First-principles data

Task: estimate the rev-vdW-DF2 result for the dissociation of adsorbed HCOOH to adsorbed HCO and OH on the Mo(110) surface with N(CH3)2 preadsorbed at a coverage of 2.7 nm⁻² (supercell area of 1.12 nm²) (remark: not checked against measurements).
Answer: reaction energy (each species adsorbed separately) -1.60 eV

Q: What does rev-vdW-DF2 give for SiH2I2* → SiH2I* + I* on Mo3Si(110), Si-terminated, 3.7 PF3 nm⁻² precoverage (supercell area of 1.35 nm²) (remark: not checked against measurements; the layer rearranges into a higher form than its reference, and a lower one may exist)?
A: The reaction energy (each species adsorbed separately) is -0.63 eV.

Task: estimate the RPBE//rev-vdW-DF2 result for the reaction Al(CH3CH(CH2)CH3)(iPr-amd)* → Al(iPr-amd)* + CH3CH(CH2)CH3* on Al-terminated Ni2Al3(10-11) (iPr-amd: N,N'-diisopropylacetamidinate) (remark: this method puts whole depositions too far uphill).
Answer: reaction energy (each species adsorbed separately) 0.20 eV

Task: estimate the optB88-vdW//rev-vdW-DF2 result for the elementary step HCHO* → HCO* + H* on F-covered Rh(111) with 11.9 preadsorbed F atoms per nm² (supercell area of 1.01 nm²) (remark: not checked against measurements; an adsorbed state may be short-lived).
Answer: reaction energy (each species adsorbed separately) 1.22 eV

Q: What does optB88-vdW//rev-vdW-DF2 give for the formation of Ru(C6H6)* and chd* from Ru(C6H6)(chd)* on the Ru(10-11) facet (chd: 1,3-cyclohexadiene) (remark: this method puts whole depositions too far uphill; an adsorbate's ring lies on the surface, and has nearly left its metal)?
A: The reaction energy (each species adsorbed separately) is -2.81 eV.

Q: What does rev-vdW-DF2 give for the elementary step C2H6* + * → C2H5* + H* on Ir(100) (remark: not checked against measurements)?
A: The reaction energy (each species adsorbed separately) is -0.43 eV.

Task: estimate the rev-vdW-DF2//r2SCAN+rVV10 result for the etch step *TaOF + *F → TaOF2(g) (the Ta is an adatom, and takes F from the terrace) on Ta(110) + 0.8 F nm⁻² (terrace) (1.23 nm² supercell) (remark: not checked against measurements; its electronic state is in doubt).
Answer: reaction energy (to the adsorbed product in its lowest form found) 0.20 eV

Q: What does rev-vdW-DF2 give for SiF2I2* → SiFI2* + F* on Si/Ti-terminated Ti5Si3(0001) (remark: not checked against measurements; the program warned about an electronic state; an adsorbate has partly split)?
A: The reaction energy (each species adsorbed separately) is -1.56 eV.

Q: What does rev-vdW-DF2 give for the surface reaction SiH2Cl2* → SiH2Cl* + Cl* on NiSi (111), Ni/Si-terminated, carrying 1.9 EtCp per nm² beforehand (supercell area of 1.54 nm²) (remark: not checked against measurements; an adsorbed state may be short-lived)?
A: The reaction energy (each species adsorbed separately) is -1.41 eV.

Task: estimate the rev-vdW-DF2//r2SCAN+rVV10 result for the etch step *Ti + *NH2 + HF(g) → *Ti-F + NH3(g) (HF turning NH2 into NH3; once the site has reacted with 2 HF) on clean (100) surface of TiN (1.16 nm² supercell) (remark: not checked against measurements; other bonds change too).
Answer: reaction energy (from the separated reactants to the separated products, at the best site found) -0.67 eV

Q: What does rev-vdW-DF2//r2SCAN+rVV10 give for the reaction SnH3* + H* → SnH2* + H2(g) (elimination from an adsorbed fragment; the group's H leaves with the other site's H) at two bonded surface atoms (Si-SnH3 and Si-H) on otherwise H-terminated Si(110) (cell area 1.25 nm²) (remark: not checked against measurements)?
A: The reaction energy (to the separated products, at the best site found) is 1.22 eV.

Q: What does HSE06-D3(BJ)//r2SCAN+rVV10 with a ωB97M-V cluster correction give for the reaction O-Al(iBu)2* + NH3 → O-Al(iBu)(NH2)* + isobutane (co-reactant's ligand exchange; following O-H* + Al(iBu)3 → O-Al(iBu)2* + isobutane; the grafted Al is bonded to one O and one OH of the surface) on α-cristobalite SiO2(101) with a single-silanol surface concentration of 4.9 × 10¹⁴ cm⁻² (cell area 1.63 nm²) (remark: not checked against measurements)?
A: The reaction energy (from the separated reactants to the separated products) is -0.45 eV, the reaction energy (from the separated reactants to the adsorbed products, before desorption) is -0.74 eV and the desorption energy of the gaseous product is 0.29 eV.

Task: estimate the optB88-vdW//rev-vdW-DF2 result for the elementary step SiHBr2* + * → SiHBr* + Br* on W(110) (remark: not checked against measurements).
Answer: reaction energy (each species adsorbed separately) -1.02 eV

Task: estimate the RPBE//rev-vdW-DF2 result for dissociation of adsorbed CHCCHCHCC into adsorbed CCHCHCC and CH on the Al-terminated (110) surface of D0₂₃ ZrAl3 (remark: not checked against measurements).
Answer: reaction energy (each species adsorbed separately) 0.15 eV

Q: What does RPBE//rev-vdW-DF2 give for the CH2NCH* → CH2NC* + H* step on a η2-CuAl(001) slab with Al/Cu termination, Miller indices referred to axes b < c < a (remark: not checked against measurements)?
A: The reaction energy (each species adsorbed separately) is 0.87 eV.

Q: What does r2SCAN on r2SCAN+rVV10 geometries give for the reaction Si-H + HBr → Si-Br + H2 of one molecule with one Si-H bond in amorphous SiCN:H dielectric whose H atomic fraction is 21% (represented by Si46N32C26H28) (averaged over 3 representative bonds) (remark: the same calculation in r2SCAN+rVV10 missed its lab check on reaction energies; the glass is a bond-switching model; this glass's gap and easiest reactions may be those of defects; many such bonds gave no path)?
A: The reaction energy (from the free gas and the empty glass, with the by-product removed to the gas, negative if favourable) is -0.41 eV.